DFT results

Crystal; Space group; Functional; Formation energy [eV per atom]
Co4MnO5; Imm2, No. 44; r2SCAN+U; -1.37
GeTi7; P-6m2, No. 187; r²SCAN; -0.21
N2NbSr; Pmmn, No. 59; r²SCAN; -1.21
As2O5PtSr; C2/c, No. 15; r²SCAN; -1.76